First-principles data

Task: estimate the HSE result for calcium palladium oxide (Ca₂Pd₃O₅) (space group P4₂/nmc).
Answer: calculated least direct gap 2.10 eV and calculated band gap with spin-orbit coupling 1.92 eV

Q: What does HSE give for cesium bismuth sulfide (Cs₃BiS₃) (space group P2₁3)?
A: The calculated band gap is 3.30 eV.

Q: What does B3LYP give for Rh₁₆(BO₃)₁₅(NO₃) (space group R3)?
A: The formation energy is -1.75 eV/atom.

Q: What does r2SCAN+rVV10 give for NaCaSn₃GeAs₄ (space group R-3m)?
A: The shear modulus is 25 GPa and the Young's modulus is 62 GPa.

Task: estimate the DD-r2SCANH with spin-orbit coupling result for lead protactinium oxide (PbPa₂O₆) (space group P-31m).
Answer: excess of the least direct gap over the band gap by DD-r2SCANH 0.15 eV

Q: What does r²SCAN give for Sr₂NiSbO₆ (space group I4/m)?
A: The volume is 12.1 Å³/atom.

Task: estimate the a search for surface states (r2SCAN) result for zinc beryllium sulfide (ZnBeS₂) (space group Pmc2₁) (remark: may differ on a face or cut of like energy).
Answer: calculated part of the gap that surface states fill 0.10 eV, calculated reach of filled surface states into the gap 0.00 eV and calculated reach of empty surface states into the gap 0.10 eV

Q: What does r2SCAN+rVV10 give for MgInSbTe (space group Pmn21)?
A: The formation energy is -0.56 eV/atom.

Task: estimate the r²SCAN result for barium rhenium oxide (Ba₃Re₂O₉) (space group R-3m) (remark: the magnetic order is undecided).
Answer: largest atomic moment 0.28 μB, magnetisation 0.00 T, size of the spin polarisation at Fermi level 0.00 % and lead of parallel spins over the best other order -3 meV per magnetic atom

Task: estimate the the study of doping limits (r2SCAN, against HSE06's band edges) result for LiMgInTe3 (space group Cc).
Answer: p-type doping limit above the valence-band top 0.81 eV, n-type doping limit below the conduction-band bottom 0.75 eV and lower doping limit 0.75 eV

Q: What does r2SCAN+U give for lanthanum aluminum vanadium oxide (La₂AlVO₆) (space group C2/m)?
A: The formation energy is -3.48 eV/atom.

Task: estimate the r²SCAN result for the Ta-Nb-Sn compound TaNbSn (space group P4/nmm).
Answer: bulk modulus 153 GPa